First-principles data

aqueous half-reaction [Ti(OH)4(H2O)2] + H⁺ + e⁻ ⇌ [Ti(OH)3(H2O)3] by LC-ωPBE-D3(BJ)/SMD//B3LYP-D4 with no outer waters (remark: the same calculation in ωB97M-V/SMD missed its lab check; the method's mean absolute error on like measurements is 0.44 V) → standard potential E° vs. SHE -0.25 V
aqueous half-reaction [RuF(OH)4(H2O)]⁻ + e⁻ ⇌ [RuF(OH)4(H2O)]²⁻ by r2SCAN-D4/SMD//B3LYP-D4 with 12 explicit outer waters (remark: the method's mean absolute error on like measurements is 0.30 V; a structure keeps a stray imaginary mode) → standard potential E° vs. SHE -0.52 V
aqueous half-reaction [VO(OH)(H2O)4]²⁺ + e⁻ ⇌ [VO(OH)(H2O)4]⁺ by ωB97M-V/SMD//B3LYP-D4 with no outer waters and a literature proton hydration energy (remark: this method missed its lab check; the method's mean absolute error on like measurements is 0.49 V) → standard potential E° vs. SHE 1.91 V
aqueous half-reaction [Mn(NH3)6]³⁺ + e⁻ ⇌ [Mn(NH3)6]²⁺ by LC-ωPBE-D3(BJ)/SMD//B3LYP-D4 with no outer waters and a literature proton hydration energy (remark: the same calculation in ωB97M-V/SMD missed its lab check; the method's mean absolute error on like measurements is 0.44 V) → standard potential E° vs. SHE 0.91 V
aqueous half-reaction [MoOF5(OH)]²⁻ + H⁺ + e⁻ ⇌ [MoOF5]²⁻ + H2O by LC-ωPBE-D3(BJ)/SMD//B3LYP-D4 with no outer waters (remark: the same calculation in ωB97M-V/SMD missed its lab check; the method's mean absolute error on like measurements is 0.44 V) → standard potential E° vs. SHE 1.74 V
aqueous half-reaction [CrO3F2]²⁻ + H2O + 3 H⁺ + 3 e⁻ ⇌ [CrF2(OH)3(H2O)]²⁻ by PBE0-D3(BJ)/SMD//B3LYP-D4 with 12 explicit outer waters (remark: the method's mean absolute error on like measurements is 0.19 V) → standard potential E° vs. SHE 1.53 V
aqueous half-reaction [SnF4(OH)2]²⁻ + 2 H⁺ + 2 e⁻ ⇌ [SnF4]²⁻ + 2 H2O by ωB97M-V/SMD//B3LYP-D4 with no outer waters (remark: this method missed its lab check; the method's mean absolute error on like measurements is 0.49 V) → standard potential E° vs. SHE -0.07 V
aqueous-phase redox equilibrium [SnF(OH)4(H2O)]⁻ + 2 e⁻ + 2 H⁺ ⇌ [SnF(OH)2]⁻ + 3 H2O by r2SCAN-D4/SMD//B3LYP-D4 with 12 explicit outer waters (remark: the method's mean absolute error on like measurements is 0.30 V) → standard potential E° vs. SHE -0.05 V
aqueous half-reaction [Ru(OH)5(H2O)]⁻ + H⁺ + e⁻ ⇌ [Ru(OH)4(H2O)2]⁻ by ωB97M-V/SMD//B3LYP-D4 with no outer waters (remark: this method missed its lab check; the method's mean absolute error on like measurements is 0.49 V) → standard potential E° vs. SHE 0.52 V
the aqueous half-reaction [Ce(OH)(H2O)7]³⁺ + H2O + e⁻ ⇌ [Ce(OH)(H2O)8]²⁺ by ωB97M-V/SMD//B3LYP-D4 with 12 explicit outer waters (remark: the method's mean absolute error on like measurements is 0.19 V) → standard potential E° vs. SHE 1.57 V
the aqueous half-reaction [Co(OH)2(H2O)4]⁺ + H⁺ + e⁻ ⇌ [Co(OH)(H2O)5]⁺ by ωB97M-V/C-PCM//B3LYP-D4 with no outer waters (remark: the same calculation in ωB97M-V/SMD missed its lab check) → standard potential E° vs. SHE 1.96 V
aqueous-phase redox equilibrium [SbCl(OH)5]⁻ + 2 e⁻ + 2 H⁺ ⇌ [SbCl(OH)3]⁻ + 2 H2O by PBE0-D3(BJ)/SMD//B3LYP-D4 with 12 explicit outer waters (remark: the method's mean absolute error on like measurements is 0.19 V) → standard potential E° vs. SHE 0.68 V
the aqueous half-reaction [Ir(OH)4(H2O)2] + H⁺ + e⁻ ⇌ [Ir(OH)3(H2O)3] by PBE0-D3(BJ)/SMD//B3LYP-D4 with no outer waters (remark: the same calculation in ωB97M-V/SMD missed its lab check; the method's mean absolute error on like measurements is 0.38 V) → standard potential E° vs. SHE 0.51 V
aqueous half-reaction [Cu(NH3)(H2O)4]²⁺ + e⁻ ⇌ [Cu(NH3)(H2O)2]⁺ + 2 H2O by PBE0-D3(BJ)/SMD//B3LYP-D4 with 12 explicit outer waters (remark: the method's mean absolute error on like measurements is 0.19 V) → standard potential E° vs. SHE 0.26 V
aqueous half-reaction [Ru(C2H8N2)(H2O)4]³⁺ + e⁻ ⇌ [Ru(C2H8N2)(H2O)4]²⁺, ligand, in any protonation state: ethylenediamine by LC-ωPBE-D3(BJ)/SMD//B3LYP-D4 with no outer waters and a literature proton hydration energy (remark: the same calculation in ωB97M-V/SMD missed its lab check; the method's mean absolute error on like measurements is 0.44 V) → standard potential E° vs. SHE 0.44 V
aqueous-phase redox equilibrium [SnF3(OH)2(H2O)]⁻ + 2 e⁻ + 2 H⁺ ⇌ [SnF3]⁻ + 3 H2O by r2SCAN-D4/SMD//B3LYP-D4 with no outer waters (remark: the same calculation in ωB97M-V/SMD missed its lab check; the method's mean absolute error on like measurements is 0.26 V) → standard potential E° vs. SHE 0.22 V
aqueous half-reaction [Ce(C2H5NO2)(OH)(H2O)5]³⁺ + H2O + e⁻ ⇌ [Ce(C2H4NO2)(H2O)7]²⁺, ligand, in any protonation state: glycinate by PBE0-D3(BJ)/SMD//B3LYP-D4 with no outer waters and a literature proton hydration energy (remark: the same calculation in ωB97M-V/SMD missed its lab check; the method's mean absolute error on like measurements is 0.38 V) → standard potential E° vs. SHE 1.53 V
aqueous half-reaction [Cr(OH)2(H2O)4]⁺ + e⁻ ⇌ [Cr(OH)2(H2O)2] + 2 H2O by PBE0-D3(BJ)/SMD//B3LYP-D4 with 12 explicit outer waters (remark: the method's mean absolute error on like measurements is 0.19 V) → standard potential E° vs. SHE -0.70 V
aqueous half-reaction [Cr(H2O)6]³⁺ + e⁻ ⇌ [Cr(H2O)6]²⁺ by r2SCAN-D4/SMD//B3LYP-D4 with no outer waters and a literature proton hydration energy (remark: the same calculation in ωB97M-V/SMD missed its lab check; the method's mean absolute error on like measurements is 0.26 V) → standard potential E° vs. SHE -0.11 V
the aqueous half-reaction [VOF(OH)(H2O)3]⁺ + H⁺ + e⁻ ⇌ [VOF(H2O)4]⁺ by r2SCAN-D4/SMD//B3LYP-D4 with no outer waters (remark: the same calculation in ωB97M-V/SMD missed its lab check; the method's mean absolute error on like measurements is 0.26 V) → standard potential E° vs. SHE 0.68 V
aqueous half-reaction [RuO2(H2O)4]²⁺ + 2 e⁻ ⇌ [Ru(OH)4(H2O)2] by ωB97M-V/C-PCM//B3LYP-D4 with no outer waters and a literature proton hydration energy (remark: the same calculation in ωB97M-V/SMD missed its lab check) → standard potential E° vs. SHE 2.09 V
aqueous half-reaction [Ce(NH3)(H2O)8]⁴⁺ + e⁻ ⇌ [Ce(NH3)(H2O)8]³⁺ by PBE0-D3(BJ)/SMD//B3LYP-D4 with no outer waters and a literature proton hydration energy (remark: the same calculation in ωB97M-V/SMD missed its lab check; the method's mean absolute error on like measurements is 0.38 V) → standard potential E° vs. SHE 2.62 V
the aqueous half-reaction [WO(OH)4(H2O)]⁻ + H⁺ + e⁻ ⇌ [W(OH)5(H2O)]⁻ by ωB97M-V/SMD//B3LYP-D4 with no outer waters (remark: this method missed its lab check; the method's mean absolute error on like measurements is 0.49 V) → standard potential E° vs. SHE -1.21 V
aqueous half-reaction [V(OH)(H2O)5]²⁺ + H⁺ + e⁻ ⇌ [V(H2O)6]²⁺ by r2SCAN-D4/SMD//B3LYP-D4 with 12 explicit outer waters (remark: the method's mean absolute error on like measurements is 0.30 V) → standard potential E° vs. SHE -0.35 V
aqueous half-reaction [CeF(H2O)7]³⁺ + e⁻ ⇌ [CeF(H2O)7]²⁺ by ωB97M-V/C-PCM//B3LYP-D4 with no outer waters and a literature proton hydration energy (remark: the same calculation in ωB97M-V/SMD missed its lab check) → standard potential E° vs. SHE 2.91 V
aqueous half-reaction [Cu(OH)(H2O)5]²⁺ + e⁻ ⇌ [Cu(OH)(H2O)5]⁺ by LC-ωPBE-D3(BJ)/SMD//B3LYP-D4 with no outer waters and a literature proton hydration energy (remark: the same calculation in ωB97M-V/SMD missed its lab check; the method's mean absolute error on like measurements is 0.44 V; a ligand is largely a radical, so the oxidation state is only formal) → standard potential E° vs. SHE 2.48 V
aqueous half-reaction [MnF(H2O)5]²⁺ + e⁻ ⇌ [MnF(H2O)5]⁺ by PBE0-D3(BJ)/SMD//B3LYP-D4 with 12 explicit outer waters (remark: the method's mean absolute error on like measurements is 0.19 V) → standard potential E° vs. SHE 1.31 V
aqueous half-reaction [Co(H2PO4)(H2O)5]²⁺ + e⁻ ⇌ [Co(H2PO4)(H2O)5]⁺, ligand, in any protonation state: phosphate by LC-ωPBE-D3(BJ)/SMD//B3LYP-D4 with no outer waters and a literature proton hydration energy (remark: the same calculation in ωB97M-V/SMD missed its lab check; the method's mean absolute error on like measurements is 0.44 V) → standard potential E° vs. SHE 2.32 V
the aqueous half-reaction [MoO2(H2O)4]²⁺ + e⁻ ⇌ [MoO(OH)2(H2O)3]⁺ by PBE0-D3(BJ)/SMD//B3LYP-D4 with no outer waters and a literature proton hydration energy (remark: the same calculation in ωB97M-V/SMD missed its lab check; the method's mean absolute error on like measurements is 0.38 V) → standard potential E° vs. SHE 1.00 V
aqueous-phase redox equilibrium [VOCl2(H2O)3]⁺ + e⁻ ⇌ [VOCl2(H2O)3]⁰ by ωB97M-V/SMD//B3LYP-D4 with 12 explicit outer waters (remark: the method's mean absolute error on like measurements is 0.19 V) → standard potential E° vs. SHE 1.85 V
the aqueous half-reaction [Sn(H2PO4)(OH)3(H2O)2] + 2 e⁻ ⇌ [Sn(HPO4)(OH)2]²⁻ + 3 H2O, ligand, in any protonation state: phosphate by ωB97M-V/C-PCM//B3LYP-D4 with no outer waters and a literature proton hydration energy (remark: the same calculation in ωB97M-V/SMD missed its lab check) → standard potential E° vs. SHE -0.05 V
aqueous half-reaction [MoO(OH)2(H2O)3]⁺ + e⁻ ⇌ [Mo(OH)4(H2O)2] by r2SCAN-D4/SMD//B3LYP-D4 with 12 explicit outer waters (remark: the method's mean absolute error on like measurements is 0.30 V) → standard potential E° vs. SHE -0.60 V